compound & symmetry & system & method & average distance between the defect P atom and 4 neighboring C atoms [angstrom] & total spin magnetic moment [μ_B] \\
\hline
4H-silicon carbide & P63mc & Al–P complex (AlSi–PSi), 4H polytype, 0 charge state, C1 symmetry & DFT (r2SCAN) & 1.816 & 0 \\